DFT results

## InGaB6N4P4 (Cm)
PBEsol results
remark: doubtful: the cell and its end members may not have kept one structure
mixing energy relative to GaB3N2P2 and InB3N2P2 in the Cm structure: 13.45 meV per atom